## Cr2NbSe6, V_Se^{0} (next to 2 Cr and 1 Nb) in a sheet, 27-atom simulation cell
DFT (PBEsol) results
thickness d from the bottommost to the topmost atom: 3.346 angstrom
mean outward relaxation of the nearest neighbours around the defect: 0.211 angstrom
maximum host-atom displacement: 0.332 angstrom

## HBiSe2O6, V_Se^{0} (site 1 of 2) in a sheet, 30-atom simulation cell
HSE06 hybrid DFT results
thickness d from the bottommost to the topmost atom: 5.211 angstrom
mean outward relaxation of the nearest neighbours around the defect: -0.359 angstrom
maximum host-atom displacement: 1.354 angstrom

## Bi2Sb2S3Te3, V_S^{0} (next to 1 Bi and 2 Sb) in a sheet, 20-atom simulation cell
r2SCAN meta-GGA results
thickness d from the bottommost to the topmost atom: 7.497 angstrom
mean outward relaxation of the nearest neighbours around the defect: -0.059 angstrom
maximum host-atom displacement: 0.239 angstrom

## SrS3, (100)-cut slab, thickness ~13 Å, O replacing the outermost S atoms
DFT (PBEsol) results
remark: doubtful: the cells may differ in a second way, such as a distortion that only some of them made, so their differences needn't come from the stated change
thickness d from the bottommost to the topmost atom: 11.61 angstrom

## Sb2Te3, Pb_Sb in a sheet, 25% Pb doping
r2SCAN meta-GGA results
thickness d from the bottommost to the topmost atom: 7.686 angstrom
average of the 6 shortest interatomic distances from the doping site: 3.226 angstrom
ΔA_atom/A_atom: -0.910 %

## Mo4WS4Se6, As_S (site 4 of 4) in a sheet, 12.5% As doping
r2SCAN meta-GGA results
thickness d from the bottommost to the topmost atom: 3.486 angstrom
average of the 3 shortest interatomic distances from the doping site: 2.554 angstrom
ΔA_atom/A_atom: 0.650 %

## CaPS3, neutral Ca vacancy in a sheet, 40-atom cell
r2SCAN meta-GGA results
thickness d from the bottommost to the topmost atom: 3.524 angstrom
mean outward relaxation of the nearest neighbours around the defect: 0.090 angstrom
maximum host-atom displacement: 0.288 angstrom

## PtTeSe4, V_Se^{0} (next to 2 Pt and 1 Te) in a sheet, 36-atom simulation cell
r2SCAN meta-GGA results
thickness d from the bottommost to the topmost atom: 3.216 angstrom
mean outward relaxation of the nearest neighbours around the defect: -0.062 angstrom
maximum host-atom displacement: 0.329 angstrom

## Pt3SnS8, Pt_S^{0} (site 1 of 4) in a sheet, 36-atom simulation cell
HSE06 hybrid DFT results
thickness d from the bottommost to the topmost atom: 2.908 angstrom
mean outward relaxation of the nearest neighbours around the defect: 0.015 angstrom
maximum host-atom displacement: 0.038 angstrom

## Sb2AsS2, V_As^{0} in a sheet, 30-atom simulation cell
r2SCAN meta-GGA results
thickness d from the bottommost to the topmost atom: 2.669 angstrom
mean outward relaxation of the nearest neighbours around the defect: -0.411 angstrom
maximum host-atom displacement: 0.614 angstrom

## HfSe3, V_Se^{0} (4-fold site) in a sheet, 32-atom simulation cell
r2SCAN meta-GGA results
thickness d from the bottommost to the topmost atom: 6.228 angstrom
mean outward relaxation of the nearest neighbours around the defect: 0.214 angstrom
maximum host-atom displacement: 0.224 angstrom

## HfTiVSe6, neutral Se vacancy (next to 2 Hf and 1 Ti) in a sheet, 27-atom cell
r2SCAN meta-GGA results
thickness d from the bottommost to the topmost atom: 3.221 angstrom
mean outward relaxation of the nearest neighbours around the defect: 0.299 angstrom
maximum host-atom displacement: 0.355 angstrom

## CuC4N2H4Cl2 [C2/m, No. 12], isolated sheet, 2 ML
HSE06+D3 results
thickness d from the bottommost to the topmost atom: 9.915 angstrom
average interlayer spacing: 5.984 angstrom

## PtSnO4, Ge_Sn in a sheet, 16.7% Ge doping
HSE06 hybrid DFT results
thickness d from the bottommost to the topmost atom: 1.958 angstrom
average of the 6 shortest interatomic distances from the doping site: 1.943 angstrom
ΔA_atom/A_atom: -1.784 %

## ZrHf2S4Se2, V_Hf^{0} (site 2 of 2) in a sheet, 36-atom simulation cell
r2SCAN meta-GGA results
thickness d from the bottommost to the topmost atom: 3.731 angstrom
mean outward relaxation of the nearest neighbours around the defect: -0.104 angstrom
maximum host-atom displacement: 0.827 angstrom

## SnZr4Se10, Sc_Zr (site 1 of 2) in a sheet, 12.5% Sc doping
r2SCAN meta-GGA results
thickness d from the bottommost to the topmost atom: 3.499 angstrom
average of the 6 shortest interatomic distances from the doping site: 2.712 angstrom
ΔA_atom/A_atom: -0.905 %

## CaSb2F12, neutral F vacancy (site 1 of 6) in a sheet, 30-atom cell
DFT (PBEsol) results
thickness d from the bottommost to the topmost atom: 7.587 angstrom
mean outward relaxation of the nearest neighbours around the defect: -0.066 angstrom
maximum host-atom displacement: 0.402 angstrom

## Au2Pt3, (0001)-cut slab, ~12 Å thick ({111} of the parent cubic lattice), outermost Pt replaced by Pd
DFT (PBEsol) results
remark: doubtful
thickness d from the bottommost to the topmost atom: 9.289 angstrom

## LaOAt, neutral O vacancy in a sheet, 24-atom cell
r2SCAN meta-GGA results
thickness d from the bottommost to the topmost atom: 6.413 angstrom
mean outward relaxation of the nearest neighbours around the defect: 0.060 angstrom
maximum host-atom displacement: 0.060 angstrom

## HfSeHBr, V_Se^{0} in a sheet, 36-atom simulation cell
HSE06 hybrid DFT results
thickness d from the bottommost to the topmost atom: 3.785 angstrom
mean outward relaxation of the nearest neighbours around the defect: -0.053 angstrom
maximum host-atom displacement: 0.130 angstrom

## Mo2NbSSe5, S_Se^{0} (site 2 of 5) in a sheet, 27-atom simulation cell
r2SCAN meta-GGA results
thickness d from the bottommost to the topmost atom: 3.421 angstrom
mean outward relaxation of the nearest neighbours around the defect: -0.014 angstrom
maximum host-atom displacement: 0.052 angstrom

## Mo2SSeTe2, V_Te^{0} (site 2 of 2) in a sheet, 36-atom simulation cell
HSE06 hybrid DFT results
thickness d from the bottommost to the topmost atom: 3.824 angstrom
mean outward relaxation of the nearest neighbours around the defect: -0.030 angstrom
maximum host-atom displacement: 0.166 angstrom

## HfTeHI [R3m, No. 160], isolated sheet, 2 ML
r2SCAN+D3(BJ) results
thickness d from the bottommost to the topmost atom: 11.52 angstrom
average interlayer spacing: 7.532 angstrom

## ScPS4, V_S^{0} (site 4 of 4) in a sheet, 36-atom simulation cell
HSE06 hybrid DFT results
thickness d from the bottommost to the topmost atom: 5.014 angstrom
mean outward relaxation of the nearest neighbours around the defect: -0.352 angstrom
maximum host-atom displacement: 0.536 angstrom

## SrO4Cl2, V_Sr^{0} in a sheet, 28-atom simulation cell
r2SCAN meta-GGA results
thickness d from the bottommost to the topmost atom: 4.611 angstrom
mean outward relaxation of the nearest neighbours around the defect: 0.430 angstrom
maximum host-atom displacement: 0.461 angstrom

## Bi2SnBa, (001)-cut slab, ca. 9 Å thick, in the ordered crystal's own setting, outermost Bi sites occupied by P
DFT (PBEsol) results
remark: doubtful: the cells may differ in a second way, such as a distortion that only some of them made, so their differences needn't come from the stated change
thickness d from the bottommost to the topmost atom: 6.262 angstrom

## BiSeBr, V_Se^{0} in a sheet, 36-atom simulation cell
HSE06 hybrid DFT results
thickness d from the bottommost to the topmost atom: 3.418 angstrom
mean outward relaxation of the nearest neighbours around the defect: -0.155 angstrom
maximum host-atom displacement: 0.173 angstrom

## HfTe5, V_Te^{0} (site 2 of 5) in a sheet, 30-atom simulation cell
HSE06 hybrid DFT results
thickness d from the bottommost to the topmost atom: 4.356 angstrom
mean outward relaxation of the nearest neighbours around the defect: 0.009 angstrom
maximum host-atom displacement: 1.016 angstrom

## Sn3Se3S, neutral Se-on-Sn antisite (next to 2 S and 2 Se) in a sheet, 28-atom cell
DFT (PBEsol) results
thickness d from the bottommost to the topmost atom: 7.193 angstrom
mean outward relaxation of the nearest neighbours around the defect: 0.015 angstrom
maximum host-atom displacement: 0.627 angstrom

## GeTe, V_Ge^{0} in a sheet, 32-atom simulation cell
r2SCAN meta-GGA results
thickness d from the bottommost to the topmost atom: 1.565 angstrom
mean outward relaxation of the nearest neighbours around the defect: -0.015 angstrom
maximum host-atom displacement: 0.051 angstrom

## TaZr3Se8, V_Zr^{0} (site 2 of 2) in a sheet, 36-atom simulation cell
r2SCAN meta-GGA results
thickness d from the bottommost to the topmost atom: 3.310 angstrom
mean outward relaxation of the nearest neighbours around the defect: 0.082 angstrom
maximum host-atom displacement: 0.170 angstrom

## alpha-As, isolated sheet, 4 ML
r2SCAN+D3(BJ) results
remark: doubtful
thickness d from the bottommost to the topmost atom: 12.39 angstrom